DFT results

formula & symmetry & case & theory & E_f [eV] \\
\hline
Ca2PdAl3 & Cm & neutral Pd vacancy, Pd-rich & r2SCAN & 2.55 \\
Ti2ON2 & P1 & neutral N vacancy, N-rich & r2SCAN & 1.97 \\
Ca3Fe2Re2O12 & P1 & neutral O vacancy, O-rich & r2SCAN & 3.56 \\
Cd₅SSe₄ & P3m1 & neutral Se-site vacancy (V_Se), Se-rich conditions & r²SCAN+rVV10 & 2.87 \\
AgScSe₂ & P3̄m1 & neutral Se-site vacancy (V_Se), Se-rich conditions & HSE06 & 2.21 \\
triclinic cupric tungstate & - & neutral O-site vacancy (V_O), O-rich conditions & r²SCAN+U & 3.68 \\
γ-dinickel orthosilicate & - & neutral O-site vacancy (V_O), O-rich conditions & r²SCAN+U & 5.82 \\
BaO₃Sc & Pm3̄m & neutral O-site vacancy (V_O), O-rich conditions & r2SCAN & -0.53 \\
rock salt nickelous oxide & - & neutral O-site vacancy (V_O), O-rich conditions & r2SCAN & 3.87 \\
MgZn2Se3 & Cc & neutral Zn vacancy, Zn-rich & r²SCAN+rVV10 & 4.07 \\
ZrSnO4 & Cmmm & neutral O vacancy, O-rich & HSE06 & 4.67 \\
AgBa₇Ga₅Se₁₅ & P31c & neutral Se-site vacancy (V_Se), Se-rich conditions & r²SCAN+rVV10 & 1.98 \\
AgCd₂GaS₂Te₂ & Fmm2 & neutral Cd-site vacancy (V_Cd), Cd-rich conditions & r²SCAN+rVV10 & 2.59 \\
Ag₈CaZn₄ & I4/mmm & neutral Ca-site vacancy (V_Ca), Ca-rich conditions & r2SCAN & 2.86 \\
Y3InO6 & R-3 & neutral O vacancy, O-rich & r²SCANh & 5.70 \\
Hf2V2C3 & R-3m & neutral C vacancy, C-rich & r2SCAN & 1.86 \\
ZnInAsSe & R3m & neutral Se vacancy, Se-rich & r2SCAN & 3.22 \\
O₄Pr₂Pt & Cmce & neutral O-site vacancy (V_O), O-rich conditions & r2SCAN & 3.49 \\
chalcopyrite zinc germanium diphosphide & I4̄2d & neutral Zn-site vacancy (V_Zn), Zn-rich conditions & r2SCAN & 3.19 \\
F₆K₄Mn & R3̄c & neutral Mn-site vacancy (V_Mn), Mn-rich conditions & r²SCAN+U & 4.51 \\
CdMg₂S₃ & Cmc2₁ & neutral S-site vacancy (V_S), S-rich conditions & r2SCAN & 3.57 \\
N₃SY₄ & R3̄m & neutral N-site vacancy (V_N), N-rich conditions & r2SCAN & 4.43 \\
FeCo14Ge & P4/mmm & neutral Fe vacancy, Fe-rich & r2SCAN & 1.77 \\
Y6GaSe5 & C2/m & neutral Ga vacancy, Ga-rich & r²SCANh & 2.85 \\